Computed values

interstitial O at the asymmetric 52.2° grain boundary (3 -4 0)/(2 -11 10) (Σ75) in fcc Cu, site ranked 69 of 96 from the most stable by a learned potential, 1.04 solute atoms per nm² by r2SCAN + Landauer transport (remark: this method missed its lab check on pure metals' clean boundaries; it moved off that site as it relaxed) => specific resistance added to the clean boundary's 0.143 fΩ m², specific resistance 0.339 fΩ m², mean electron reflection probability 28.4 %, Landauer conductance per area 0.8369 ×10¹⁵ S/m²
C at the asymmetric 35.4° grain boundary (1 -4 1)/(-11 -4 5) (Σ27) in bcc Mo, lowest arrangement found, 1.58 solute atoms per nm² by PBEsol + Landauer transport (remark: the same calculation in r2SCAN missed its lab check on pure metals' clean boundaries; the solute changed the boundary's structure) => specific resistance added to the clean boundary's 0.026 fΩ m², specific resistance 0.934 fΩ m², mean electron reflection probability (incident from the (1 -4 1) grain) 54.4 %, mean electron reflection probability (incident from the (-11 -4 5) grain) 53.7 %, Landauer conductance per area 0.5787 ×10¹⁵ S/m²
Ti at the Σ5 (210)[001] symmetric tilt grain boundary in fcc Ir, substituting for Ir, 1.21 solute atoms per nm² by PBEsol + spin-orbit coupling + Landauer transport (remark: the same calculation in r2SCAN missed its lab check on pure metals' clean boundaries; may not be converged) => specific resistance added to the clean boundary's 0.083 fΩ m², specific resistance 0.579 fΩ m², mean electron reflection probability 53.1 %, Landauer conductance per area 0.9170 ×10¹⁵ S/m²
substitutional Ni on Al sites at the Σ27 (1 -4 1)/(-11 -4 5) asymmetric grain boundary (35.4°) of CsCl-type NiAl, lowest arrangement found, 7.66 antisite atoms per nm² by r2SCAN + Landauer transport (remark: this method missed its lab check on pure metals' clean boundaries; includes any change in the boundary's own structure; may depend on the cell's size) => specific resistance added to the clean boundary's 0.245 fΩ m²
Al at the (10-12)[1-210] symmetric tilt grain boundary in hcp Ru, substituting for Ru, 2.92 solute atoms per nm² by LAK + Landauer transport (remark: the same calculation in r2SCAN missed its lab check on pure metals' clean boundaries; may not be converged) => specific resistance added to the clean boundary's 0.038 fΩ m², specific resistance 0.589 fΩ m², mean electron reflection probability 50.7 %, Landauer conductance per area 0.8607 ×10¹⁵ S/m²
Σ7(321)[-111] symmetric tilt GB of CsCl-type RuAl with S replacing Ru, 3.0 solute atoms per nm² by r2SCAN + Landauer transport (remark: this method missed its lab check on pure metals' clean boundaries; may not be converged) => specific resistance added to the clean boundary's 0.62 fΩ m², specific resistance 1.74 fΩ m², mean electron reflection probability 70.4 %, Landauer conductance per area 0.4046 ×10¹⁵ S/m²
asymmetric (2 -3 5)/(-1 0 -1) boundary between MnP-type NiSi grains misoriented by 104° with oxygen in interstitial boundary sites, site ranked 111 of 156 from the most stable by a learned potential, 0.79 solute atoms per nm² by LAK + Landauer transport (remark: the same calculation in r2SCAN missed its lab check on pure metals' clean boundaries; may depend on the cell's size; may not be converged) => specific resistance added to the clean boundary's 0.19 fΩ m², specific resistance 2.20 fΩ m², mean electron reflection probability (incident from the (2 -3 5) grain) 55.1 %, mean electron reflection probability (incident from the (-1 0 -1) grain) 58.2 %, Landauer conductance per area 0.2579 ×10¹⁵ S/m²